Calculated properties

## CaAg₆Al₆ (Immm, no. 71)
r2SCAN meta-GGA results
unscreened plasma frequency: 4.67 eV
v_F,rms: 8.17 ×10⁵ m/s
product of resistivity and mean free path: 19.3 ×10⁻¹⁶ Ω m²
minimum plasma energy ħω_p: 4.54 eV
highest plasma frequency ω_p in any direction: 4.77 eV
resistivity scaling figure of merit ρλ for the best axis: 18.9 ×10⁻¹⁶ Ω m²

## VCr₂B₆ (P6/mmm, no. 191)
r2SCAN meta-GGA results
unscreened plasma frequency: 3.62 eV
v_F,rms: 3.91 ×10⁵ m/s
product of resistivity and mean free path: 15.7 ×10⁻¹⁶ Ω m²
minimum plasma energy ħω_p: 2.86 eV
highest plasma frequency ω_p in any direction: 4.78 eV
resistivity scaling figure of merit ρλ for the best axis: 8.62 ×10⁻¹⁶ Ω m²

## ScTi₂In (Cmcm, no. 63)
r2SCAN meta-GGA results
unscreened plasma frequency: 2.26 eV
v_F,rms: 2.91 ×10⁵ m/s
product of resistivity and mean free path: 29.8 ×10⁻¹⁶ Ω m²
minimum plasma energy ħω_p: 1.85 eV
highest plasma frequency ω_p in any direction: 2.45 eV
resistivity scaling figure of merit ρλ for the best axis: 25.8 ×10⁻¹⁶ Ω m²

## YNb₂Ni₉ (R3̄m, no. 166)
r2SCAN meta-GGA results
unscreened plasma frequency: 2.69 eV
v_F,rms: 1.93 ×10⁵ m/s
product of resistivity and mean free path: 14.7 ×10⁻¹⁶ Ω m²
transport spin polarisation: 2 %

## La₂Pd₅Cu₅ (Pmmm, no. 47)
r2SCAN meta-GGA results
unscreened plasma frequency: 4.22 eV
v_F,rms: 6.28 ×10⁵ m/s
product of resistivity and mean free path: 18.0 ×10⁻¹⁶ Ω m²
minimum plasma energy ħω_p: 3.74 eV
highest plasma frequency ω_p in any direction: 4.54 eV
resistivity scaling figure of merit ρλ for the best axis: 16.5 ×10⁻¹⁶ Ω m²

## LaPtGe₂ (Immm, no. 71)
r2SCAN meta-GGA results
unscreened plasma frequency: 3.23 eV
v_F,rms: 5.25 ×10⁵ m/s
product of resistivity and mean free path: 26.2 ×10⁻¹⁶ Ω m²
minimum plasma energy ħω_p: 2.32 eV
highest plasma frequency ω_p in any direction: 3.90 eV
resistivity scaling figure of merit ρλ for the best axis: 19.0 ×10⁻¹⁶ Ω m²

## Ba₃ScTe₅ (P6₃/mcm, no. 193)
r²SCAN+rVV10 results
unscreened plasma frequency: 2.68 eV
v_F,rms: 7.41 ×10⁵ m/s
product of resistivity and mean free path: 71.1 ×10⁻¹⁶ Ω m²
minimum plasma energy ħω_p: 0.16 eV
highest plasma frequency ω_p in any direction: 4.63 eV
resistivity scaling figure of merit ρλ for the best axis: 24.2 ×10⁻¹⁶ Ω m²

## La6Pt5Au (C2/m)
r2SCAN meta-GGA results
unscreened plasma frequency: 4.40 eV
v_F,rms: 6.28 ×10⁵ m/s
product of resistivity and mean free path: 16.9 ×10⁻¹⁶ Ω m²
minimum plasma energy ħω_p: 4.31 eV
highest plasma frequency ω_p in any direction: 4.47 eV
resistivity scaling figure of merit ρλ for the best axis: 16.6 ×10⁻¹⁶ Ω m²